When an O atom (bonded to 2 In and 2 Ga; 3.41 Å from the defect) at an O vacancy (charge 0; the missing O was bonded to 1 In and 2 Ga; nearest metals Ga at 1.6 Å, Ga at 1.8 Å, In at 2.2 Å, Ga at 3.2 Å and Ga at 3.5 Å) in In-Ga-O in the amorphous phase (In:Ga at. ratio 1:2) is calculated with LAK on r²SCAN geometries (remark: such values missed their lab check; a learned potential made the glass), the quadrupole coupling C_Q of ¹⁷O is 1.15 MHz.

When Ge-Ge bond cleavage by F⁻ in the germanium cluster model GeH(OH)2-GeH3 in water (associative alternative to the lowest reaction path identified, at 1 M etchant with 3 more explicit waters) is calculated with ωB97M-V/SMD//B3LYP-D4 (remark: this method missed its lab check; ωB97M-V's barriers for Ge and SiGe are far above those from measured etch rates), the Gibbs energy barrier at 25 °C (largest rise from the reactants or any minimum reached first) is 123.6 kJ/mol.

We ran PBEsol on HSE06 geometries on interstitial H (charge +1; 6.6 Å into the Si0.75Ge0.25 from the Si0.75Ge0.25/SiO2 interface at the channel's lower face; nearest its centre are H at 0.0 Å, Si at 1.6 Å and Si at 1.6 Å) in a stack of HfO2/SiO2 on Si0.75Ge0.25(001) strained to Si (remark: atoms' shifts narrowly missed their lab check; one small model of the interface; the alloy is an ordered stand-in) and found that its initial-state Ge 2p binding-energy shift caused by the defect (one atom 3.7 Å from the defect's centre) is 0.24 eV, its initial-state Si 2p binding-energy shift caused by the defect (one atom 3.7 Å from the defect's centre) is 0.25 eV, its initial-state Si 2p binding-energy shift caused by the defect (mean over 2 atoms 3.9 Å from the defect's centre) is 0.24 eV, its initial-state Si 2p binding-energy shift caused by the defect (one atom 4.0 Å from the defect's centre) is 0.24 eV, its initial-state Ge 2p binding-energy shift caused by the defect (one atom 4.0 Å from the defect's centre) is 0.25 eV and its initial-state Ge 2p binding-energy shift caused by the defect (one atom 4.2 Å from the defect's centre) is 0.22 eV.

We ran ωB97M-V/SMD//B3LYP-D4 with no outer waters on the aqueous equilibrium [FeF3(H2O)3] + F⁻ ⇌ [FeF4(H2O)2]⁻ + H2O (remark: this method missed its lab check; the method's mean absolute error on like measurements is 8.1 log units) and found that its log10 of the binding constant at 25 °C is 15.8 and its standard Gibbs energy of reaction at 25 °C is -90.0 kJ/mol.

When interstitial Ru (Ru_i) in monoclinic HfO2 in P21/c (spin magnetic moments of 1 and 2 μB in charge states +3 and +2, respectively) is calculated with HISS (remark: a lower electronic state was found; the spin is unsure; such values missed their lab check), the relaxation energy (charge +3, from the geometry of charge +2) is 1.52 eV, the Huang Rhys factor (charge +3, from the geometry of charge +2) is 41, the effective phonon energy (charge +3, along the +3/+2 configuration coordinate) is 32 meV, the relaxation energy (charge +2, from the geometry of charge +3) is 2.39 eV, the Huang Rhys factor (charge +2, from the geometry of charge +3) is 58 and the effective phonon energy (charge +2, along the +3/+2 configuration coordinate) is 39 meV.

We ran r²SCAN-D4//ωB97X-D3(BJ) on the gas-phase dissociative ionization e⁻ + RuOF3 → RuOF2⁺ + F + 2 e⁻ (remark: not checked against measurements; a ground state's spin is unsure) and found that its thermochemical threshold energy at 0 K is 13.66 eV.

We ran optB88-vdW//r²SCAN+rVV10 on the reaction MoO2Cl2 → MoO2Cl2* (between the inhibitors) at a full inhibitor layer of butylphosphonic acid (bound by BuPO3H2 → PC4H10O3* + ½ H2; 5.4 per nm²), less one molecule per cell, on W (110), bare (slab cell with a surface area of 1.48 nm²) (remark: not checked against measurements; the inhibitors move aside, over an unknown barrier; the reference layer relaxed to a lower form) and found that its reaction energy (from the separated reactants to the adsorbed products) is -2.80 eV.

When an O self-interstitial (O_i) in ZnO (charge +1, spin 1/2, about C1 symmetry, nucleus: O with 1 O at 1.32 Å and 2 Zn at 2.07 Å, part of the defect and with the most spin, mean of 2 alike) is calculated with HSE06, the isotropic ¹⁷O hyperfine coupling a is -39.7 MHz, the axial ¹⁷O hyperfine coupling b (A∥ = a + 2b) is -79.0 MHz, the quadrupole coupling eQVzz/h of ¹⁷O is 15.2 MHz, the field-gradient asymmetry η is 0.84, the net spin on the atom (in its Voronoi cell) is 0.436 electrons and the net s spin on the atom (in its PAW sphere) is 0.007 electrons.

We ran r²SCAN with HSE06 band edges on a Mo substitutional (Mo_Si) in Si (remark: a charge may not be stable; a further charge may be stable) and found that its highest stable charge is 0.00 e and its lowest stable charge is -1 e.

We ran PBE0-D3(BJ) on the gas-phase reaction VI4 + H2O → VI3(OH) + HI (remark: not checked against measurements; the barrier from the reactants' complex may be much higher) and found that its activation enthalpy at 298 K (one step, from separated reactants) is 40.0 kJ/mol and its activation entropy at 298 K and 1 bar (one step, from separated reactants) is -126 J/(mol K).

We ran transition-state theory on optB88-vdW//r²SCAN+rVV10 on tetraisopropoxohafnium adsorbed on amorphous SiO2 surface with an OH density of 4.1 nm⁻² (surface cell area 1.45 nm², p = 10 Pa) (remark: not checked against measurements; one patch of a glass that a learned potential made; the slab has a lower form) and found that its log10 of the equilibrium fractional coverage by the intact molecule, ignoring reactions (250 °C) is -0.1.

We ran r2SCAN on an O atom (bonded to 2 In and 2 Ga; 3.11 Å from the defect) at an O vacancy (charge +2; the missing O was bonded to 1 In, 1 Ga and 2 Zn; nearest metals Zn at 1.6 Å, In at 2.3 Å, Zn at 2.3 Å, Ga at 2.7 Å and In at 3.4 Å) in a-InGaZnO4 cooled at a rate of 270 × 10¹² K/s (remark: not checked against measurements; a learned potential made the glass; without the cell's charged background, about 0.2 eV higher per unit of positive charge; with the core hole its sign may differ) and found that its initial-state O 1s binding-energy shift (relative to its element's mean in the defect-free film) is 0.69 eV and its initial-state O 1s binding-energy shift (relative to the same atom without the defect) is 0.13 eV.

We ran HSE06 (relaxed in HSE06) on an intact N2 molecule in the interstitial space of amorphous In–Ga–Zn oxide (In/Ga/Zn = 3/1/1) (void-adjacent site where it sits as molecular N2 in charge state 0, one N bonded to Zn at 2.47 Å and the other to no metal, EF at the CBM, relative to N2 gas) (remark: a learned potential made the glass; not checked against measurements; without dispersion; one site in one model) and found that its formation energy (charge 0) is 1.55 eV.

When B at the Σ5 symmetric tilt grain boundary on the (310) plane with [001] tilt axis in fcc Rh (A = 0.91 nm² per solute) is calculated with r2SCAN (remark: not checked against measurements), the free-surface segregation energy from an interstitial site in bulk Rh (negative if bound) (solute at its most stable site on either fracture surface) is -1.12 eV.

We ran LDA on r²SCAN geometries on slip by 1/6[11-2] on (111) in Au in Fm-3m (under 2% compressive biaxial strain in the plane) (remark: not checked against measurements) and found that its unstable stacking fault energy (relaxed only along the normal) is 42.1 mJ/m² and its fault energy after the whole slip (relaxed only along the normal) is 1.6 mJ/m².

We ran PBEsol at r²SCAN's lattice on interstitial H (H_i) in AlAs (charge -1, C2v symmetry, local vibrational mode: the 3rd highest of 4, a bend or wag of H across its bonds to Al and Al) (remark: the cell may be too small) and found that its harmonic wavenumber (64-site cell, one k-point) is 747 cm-1.